Calculations on a 2D slab of VTe₅ (Cmcm) (layer count 2) with rVV10 (remark: doubtful) yield a spin polarisation of the electronic states near the Fermi level of 42.08 %.
Calculations on the (10-10) surface of V₂Ru (P-3m1) (thickness t = 10.9 Å) with r²SCAN+D3(BJ)-ATM+SOC yield a surface energy γ of 3.5 J/m^2.
With DFT-HSE06, we obtain for CaTaGe (P4/nmm) a density of states within about 0.4 eV of the Fermi energy of 0.444 states/eV per atom.
With DFT-r2SCAN, we obtain for potassium substituting for barium (K_{Ba}) in BaSr (P6₃/mmc) (1 out of 18) a density of states within about 0.4 eV of the Fermi energy of 1.462 states/eV per atom.
With mBEEF, we obtain for silicon substituting for indium (Si_{In}) in InGa₃P₃Sb (Pm) (1 out of 4) (remark: doubtful: it includes the strain energy of another functional's geometry) a substitutional energy of 0.7 eV.
Calculations on the (0 1 0) surface of Sn₂GeSi (Ama2) (12.1 Å thick hydrogen-passivated film) with DFT-HSE06 yield a theoretical energy band gap of 0.7 eV.
Calculations on Br substituting for S (site 1 of 2) in a sheet of ZrTiSnS6 (1 in 24) with TM (remark: doubtful: it includes the strain energy of another functional's geometry) yield a substitutional energy of -0.6 eV.
With DFT-PBEsol, we obtain for the (0 1 0) surface of Sr₂SbSnP (P2₁/m) (thickness t = 4.4 Å) an electron affinity of 3.5 eV.
Calculations on the (110) surface of Sc2SiSe (Cmcm) (7.6 Å film) with DFT-r2SCAN yield a density of states within about 0.2 eV of the Fermi energy of 0.750 states/eV per atom.
Calculations on a neutral N interstitial in Sc3Ni7B2 (C2/m) (36-atom cell) with DFT-r2SCAN yield a maximum host-atom displacement Δr_max of 0.339 angstrom.
Calculations on HfPdZn4 (P4/mmm) with DFT-PBEsol yield a density of states within about 0.4 eV of the Fermi energy of 0.453 states/eV per atom.
With GAM, we obtain for a 2D slab of HfTaSe₂Te₂ (Cm) (layer count 3) a density of states within about 0.2 eV of the Fermi energy of 0.475 states/eV per atom.